{"compound": "ordered W0.5Mo0.5Te2", "system": "free-standing 2D crystal, in-plane εxx = εyy = +2.4%", "method": "PW91", "electron band mass [m_0]": 0.37}
{"compound": "rubidium silver iodide RbAg2I3", "space_group": "#63", "method": "PBEsol", "hole effective mass (harmonic mean over directions) [m_0]": 0.652, "G_Hill [GPa]": 5.95, "Hill Young's modulus EH [GPa]": 15.45, "Poisson's ratio νH in the Hill approximation": 0.299, "polycrystalline P-wave velocity [km/s]": 2.020}
{"compound": "PtTa4C4Sn", "space_group": "#156", "method": "r2SCAN+rVV10", "remark": "doubtful: it includes the strain energy of another functional's geometry", "formation energy per atom [eV atom⁻¹]": 0.0}
{"compound": "intermetallic Li2AgAl", "space_group": "#216", "method": "LAK", "DOS near EF (about ±0.2 eV) [states/eV per atom]": 0.312, "mean magnitude of the group velocity on the Fermi surface [10⁵ m/s]": 10.49}
{"compound": "BiSbSe3", "system": "free-standing 2D crystal", "method": "PET-OMAD-S (machine-learned potential)", "mean in-plane stiffness (2D Young's modulus) [N/m]": 46.84}
{"compound": "lithium silver gold bromide LiAgAu2Br8", "space_group": "#2", "method": "HSE06@PBE", "calculated lowest direct bandgap [eV]": 1.767}
{"compound": "ordered Sn0.125Ge0.125Si0.75", "space_group": "#8", "system": "Cm-ordered, unlike-pair fraction 67%", "method": "GFN1-xTB (tight binding)", "energy relative to the P-42m ordering [meV atom⁻¹]": 4.745}
{"compound": "CaF2-type CoSi2", "system": "+0.75% biaxial strain parallel to (001)", "method": "GFN1-xTB (tight binding)", "strain energy per atom [meV atom⁻¹]": 0.787, "mean biaxial stress (tension positive) [GPa]": 1.170}
{"compound": "rutile SnO2", "space_group": "P42/mnm", "system": "+2.4% biaxial strain in the (110) plane", "method": "PBEsol", "lowest zone-center optical phonon frequency (negative if imaginary) [cm⁻¹]": 123.9}
{"compound": "niobium zirconium oxide NbZr2O6", "space_group": "#164", "system": "+3.6% biaxial strain parallel to (0001)", "method": "LDA", "remark": "doubtful: the average over energy may be far from the value at the Fermi level itself, and can even change the other way", "DOS near EF (about ±0.2 eV) [states/eV per atom]": 0.658}
{"compound": "lead zinc nitride Pb2ZnN2", "space_group": "#139", "method": "PBEsol", "remark": "doubtful", "shortest bond length from Pb to its first coordination sphere [Å]": 2.292, "maximum distance from Pb to its first-shell neighbors [Å]": 2.292}
{"compound": "NbSiC2", "space_group": "P3m1", "system": "+1.2% uniaxial strain along [0001]", "method": "MS2", "calculated band-gap energy [eV]": 0.0}